With PBEsol, we obtain for Al at the Co position (Al_Co) in CoCuSi2 in Pmc21, orthorhombic (1 out of 8) a density of states within about 0.4 eV of the Fermi level of 0.369 states/eV per atom.
With LDA, we obtain for Ge at the Si position (Ge_Si) (next to 2 Hf, 6 Si, 1 Ti and 3 W) in TiW2HfSi4 in Pmm2, orthorhombic (with 25% germanium) (remark: doubtful: the cells may differ in a second way, such as a distortion that only some of them made, so their differences needn't come from the stated change) a density of states within about 0.4 eV of the Fermi level of 0.495 states/eV per atom.
With PBEsol, we obtain for S at the C position (S_C) (site 1 of 2) in epsilon-tungsten semicarbide (1 out of 9) a density of states within about 0.4 eV of the Fermi level of 0.464 states/eV per atom.
With PBEsol, we obtain for MoNbN2 in P-6m2, hexagonal (remark: doubtful) a density of states within about 0.4 eV of the Fermi level of 0.456 states/eV per atom.
With PW91, we obtain for face-centered cubic iridium a density of states within about 0.4 eV of the Fermi level of 1.006 states/eV per atom.
With r2SCAN+rVV10, we obtain for a neutral Sn vacancy in A15 Zr3Sn in Pm-3n (32-atom cell) a density of states within about 0.4 eV of the Fermi level of 1.181 states/eV per atom.
With PBEsol, we obtain for Ru at the Ir position (Ru_Ir) in pyrite-type iridium(IV) sulfide (1 out of 8) (remark: doubtful) a density of states within about 0.4 eV of the Fermi level of 0.628 states/eV per atom.
Calculations on W2CTa in R-3m, rhombohedral with r2SCAN+SOC yield a density of states within about 0.4 eV of the Fermi level of 0.517 states/eV per atom.
With LDA, we obtain for WZrS4 in P-6m2, hexagonal a density of states within about 0.4 eV of the Fermi level of 0.198 states/eV per atom.
Calculations on Ga at the Si position (Ga_Si) (next to 6 Ti) in TaTi2C2Si in P3m1, trigonal (with 25% gallium) with PBEsol+SOC yield a density of states within about 0.4 eV of the Fermi level of 0.338 states/eV per atom.
Calculations on a neutral Pt vacancy defect (Vac_Pt) in TiPtSe4 in P-3m1, trigonal (simulation box of 24 atoms) with GFN1-xTB (tight binding) (remark: doubtful: it relaxed to a cell whose proportions differ from the given one's by over 8%) yield a density of states within about 0.4 eV of the Fermi level of 1.085 states/eV per atom.
With vdW-DF-C09, we obtain for a neutral Ta vacancy (site 2 of 3) in TiTa3Al2C2 in P3m1 (32-atom cell) a density of states within about 0.4 eV of the Fermi level of 0.353 states/eV per atom.
Calculations on In at the Sn position (In_Sn) (site 2 of 2) in Sn2SiGe3 in P3m1, trigonal (with 5.56% indium) with r²SCAN yield a density of states within about 0.4 eV of the Fermi level of 0.084 states/eV per atom.
With PBEsol, we obtain for O at the N position (O_N) (site 1 of 3) in ordered Hf0.2Zr0.8N in C2/m, monoclinic (1 out of 15) a density of states within about 0.4 eV of the Fermi level of 0.330 states/eV per atom.
With LAK, we obtain for ordered TiSi0.75Ge0.25 in P2/m, monoclinic a density of states within about 0.4 eV of the Fermi level of 0.503 states/eV per atom.
Calculations on Mo at the Ti position (Mo_Ti) in ordered Hf0.5Ti0.5C in Pmmn, orthorhombic (1 out of 8) with PBE yield a density of states within about 0.4 eV of the Fermi level of 0.226 states/eV per atom.
With WC, we obtain for a neutral N interstitial in W2B in I4/mcm (under -2% of biaxial strain in the (001) plane, 24-atom cell) a density of states within about 0.4 eV of the Fermi level of 0.520 states/eV per atom.
With PBE, we obtain for LaY3Al8 in P-4m2, tetragonal a density of states within about 0.4 eV of the Fermi level of 0.538 states/eV per atom and an energy of mixing from YAl2 and LaAl2 in the Fd-3m structure of 13.48 meV/atom.
With WC, we obtain for L10 PdAu (remark: doubtful) a density of states within about 0.4 eV of the Fermi level of 0.757 states/eV per atom.
With LDA, we obtain for a neutral Se vacancy defect (Vac_Se) (site 1 of 4) in NbW3S4Se4 in Pm, monoclinic (simulation box of 24 atoms) (remark: doubtful) a density of states within about 0.4 eV of the Fermi level of 0.285 states/eV per atom.
Calculations on Zr at the Ta position (Zr_Ta) in TaSiAs in P4/nmm, tetragonal (with 25% zirconium) with PBEsol yield a density of states within about 0.4 eV of the Fermi level of 0.247 states/eV per atom.
With r²SCAN, we obtain for a neutral Sb vacancy defect (Vac_Sb) in B1 lanthanum monoantimonide (simulation box of 32 atoms) a density of states within about 0.4 eV of the Fermi level of 0.295 states/eV per atom.
Calculations on Cu at the Mg position (Cu_Mg) in MgMnMo2N4 in P-3m1, trigonal (1 out of 4) with PBEsol yield a density of states within about 0.4 eV of the Fermi level of 0.283 states/eV per atom, a spin polarisation near the Fermi level of -4.93 % and a largest spin moment on one atom of 1.809 μB.
Calculations on Pb at the In position (Pb_In) in Ag3In in C2/m, monoclinic (with 16.7% lead) with PBE yield a density of states within about 0.4 eV of the Fermi level of 0.293 states/eV per atom.
Calculations on Si4Ge3C in P-43m with PW91 yield a density of states within about 0.4 eV of the Fermi level of 0.098 states/eV per atom and an energy of mixing from SiC and SiGe in the F-43m structure of 269.8 meV/atom.
Calculations on Ge substituting for Al in Pt6ZnAl in P4/mmm (1 in 4) with PBEsol yield a density of states within about 0.4 eV of the Fermi level of 0.664 states/eV per atom.
Calculations on neutral N in an interstitial position (N_i) in Ta3NbTi2C6 in Pm, monoclinic (simulation box of 24 atoms) with PBE yield a density of states within about 0.4 eV of the Fermi level of 0.303 states/eV per atom.
Calculations on vanadium at the Ti position (site 1 of 3) in Ti3Ta3Al2C4 in P3m1, trigonal (with 11.1% vanadium) with LDA yield a density of states within about 0.4 eV of the Fermi level of 0.384 states/eV per atom.
Calculations on VSn2 in Fddd, orthorhombic with AM05 yield a density of states within about 0.4 eV of the Fermi level of 0.714 states/eV per atom.
Calculations on Au2Ag in P-3m1, trigonal with LDA (remark: doubtful) yield a density of states within about 0.4 eV of the Fermi level of 0.329 states/eV per atom.
With PBEsol, we obtain for a neutral Si vacancy defect (Vac_Si) (site 4 of 5) in Si5C in C2/m, monoclinic (simulation box of 24 atoms) a density of states within about 0.4 eV of the Fermi level of 0.206 states/eV per atom.
With r²SCAN, we obtain for Fe at the Mn position (Fe_Mn) in CrMnSb2 in Pnnm, orthorhombic (1 out of 8) a density of states within about 0.4 eV of the Fermi level of 0.389 states/eV per atom, a spin polarisation near the Fermi level of 25.56 %, a net spin moment of the cell of 54.49 μB and a largest spin moment on one atom of 3.888 μB.